Simulation summary

V2(PO4)3 (space group P-1)
functional: r2SCAN+U
elastic constant (C24): 7.7 GPa
elastic constant (C25): 8.5 GPa
elastic constant (C26): -4.9 GPa
elastic constant (C34): -1.3 GPa
elastic constant (C35): 6.9 GPa
elastic constant (C36): -3.5 GPa